Sr2ZrTiO6 in C2/m, Ba substituting for Sr, 1 in 6; sX-LDA; theoretical largest spacing between adjacent energy levels near the Fermi level: 4.075 eV; theoretical E_gap (HOMO-LUMO): 4.075 eV
HfPt7 in I4/mmm, #139; r²SCAN; lattice parameter along the a axis: 3.970 Å; lattice parameter c: 15.96 Å; ρ_calc: 20.38 g/cm3; mean nearest-neighbour distance: 2.786 Å; closest atom–atom distance: 2.784 Å
AgCl6K2V in P-3m1, #164, neutral Ag on the K site, cell size N_atoms = 30; r²SCAN; net spin magnetisation per cell: 6 Bohr magnetons
Ba2CdH6 in I4/mmm, neutral Ba-on-Cd antisite, 36-atom cell, from the pure elements; PBEsol+D3(BJ) (remark: doubtful: it includes the strain energy of another functional's geometry); defect formation enthalpy ΔH_f: 0.5 eV